Simulation summary

Calculations on neutral Te on the Se site (Te$_{\mathrm{Se}}$) (6-fold site) in a sheet of ordered Sc$_{2}$Se$_{1.5}$Te$_{1.5}$ (20 atoms/cell) with GGA-PBE yield a conduction band minimum below the vacuum level of 4.79 eV.